Calculated properties

HfZrO$_{4}$ (hafnium zirconate) in #7, vacancy-La pair ($\mathrm{v_{O}}$–$\mathrm{La_{Hf}}$), alloy with ordered site occupancies, energetically preferred defect structure taken separately for each charge | hybrid DFT (HSE06) (remark: not checked against measurements) | relaxation volume in charge state +1 with the Fermi level at the valence band maximum 9.0 Å^3 | defect relaxation volume in charge state +1 at E$_{F}$ = E$_{CBM}$ 10.8 Å^3 | sensitivity of the defect formation energy to biaxial tensile strain in the (001) plane, charge state +1, electron chemical potential at the VBM -129 meV/% | dE^f/dε under [100] uniaxial tension, charge state +1, E$_{F}$ = E$_{V}$ -81 meV/%